First-principles data

r²SCAN on r²SCAN+rVV10 geometries predicts that a C atom (in C2H5Zn; bonded to 3 H and C) of reacted ZnEt2 (split into C2H5Zn (on O) and C2H5 (on In)) on bare amorphous InGaZnO4 (coverage 0.86 per nm²) (remark: one small patch, and a learned potential made the glass; other products may be lower) has a ground-state Bader charge of C of -0.01 e, a Bader atomic charge q(C) in the core-hole final state, hole charge counted of -1.10 e and a Bader electron gain ΔN of the adsorbate in response to core ionization (overestimates the transferred charge) of 0.13.

transition-state theory on optB88-vdW//r²SCAN+rVV10 predicts that H2 adsorbed on a full inhibitor layer of ethanethiol (bound by EtSH + OH* → C2H5S* + H2O; 4.5 per nm²) on a-Al2O3 with a surface OH coverage of 7.2 per nm² (lateral cell area 1.11 nm², under 10 Pa of gas) (remark: r2SCAN+rVV10 missed its lab check on layers' densities and losses; one patch of a glass that a learned potential made; the slab has a lower form) has a lg θeq for molecular adsorption at 250 °C, with no reactions considered of -7.7.

transition-state theory on optB88-vdW//r²SCAN+rVV10 gives the reaction O-H* + RuCp2 → O-Ru(C5H5)* + CpH (RuCp2 = bis(cyclopentadienyl)ruthenium) at a full inhibitor layer of butylphosphonic acid (bound by BuPO3H2 + OH* → PC4H10O3* + H2O; 0.7 per nm²) on methylated amorphous SiO2 as a model for SiOCH, with 2.8 Si–CH3 nm⁻² and 1.4 OH nm⁻² (lateral cell area 1.45 nm², under 10 Pa of gas) (remark: not checked against measurements; one patch of a glass that a learned potential made; the slab may have a lower form; with estimated vibrations) a decadic logarithm of the rate coefficient in s⁻¹ for reaction out of the adsorbed state at 250 °C of -9.6.

r²SCAN predicts that Nb on Ru's site at the top of the slip by 1/3[-12-10] on (10-10) in Ru in P63/mmc (remark: not checked against measurements; the reference site may not be converged) has a ΔE_seg (site adjacent to the fault plane, nearest position, negative = segregation favored) of -0.589 eV.

optB88-vdW//rev-vdW-DF2 predicts that the reaction Mo(OH)* + H* → Mo* + H2O* on Mo(110) (remark: this method puts whole depositions too far uphill) has a surface reaction energy ΔE, each adsorbate in its own cell of 1.08 eV.

transition-state theory on ωB97M-V//r²SCAN+rVV10 predicts that butanethiol adsorbed on amorphous HfO2 with 6.7 F per nm² (1.19 nm² cell, gas at 10 Pa) (remark: not checked against measurements; includes a rearrangement of the surface; one patch of a glass that a learned potential made; the slab has a lower form) has a lg θeq for molecular adsorption at 250 °C, with no reactions considered of -1.5.

DD-RSH-CAM predicts that Nb on Y's site in cubic Y2O3 in Ia-3 (on the 8a site with 6 O neighbours at a mean 2.28 Å) has a zero-phonon line for hole capture in charge state +1 of 4.46 eV, a Franck-Condon shift dFC for capture of a hole by a center of charge +1 of 1.20 eV, a mean phonon energy of the q → q + 1 hole-capture transition with q = +1 of 72 meV, a lower bound on the Huang–Rhys factor S for hole capture in charge state +1 of 16.7, a classical hole capture barrier from the configuration coordinate diagram (initial charge +1) of 2.20 eV and a PL peak position for radiative hole capture by the +1 charge state of 3.26 eV.

r²SCAN predicts that Si in #227 (under [100] uniaxial tensile stress) has a minimum phonon frequency over q-points commensurate with a small supercell at a tensile strain of 25% (excluding acoustic modes at Γ, imaginary given as negative) of 3.39 THz.

ωB97M-V//ωB97X-D3(BJ) gives gaseous FeH2(CO)4 (name: tetracarbonyldihydridoiron) (remark: a ground state's spin is unsure) a positive-ion energy change on relaxing from the neutral's geometry (ion undergoes rearrangement) of -1.68 eV.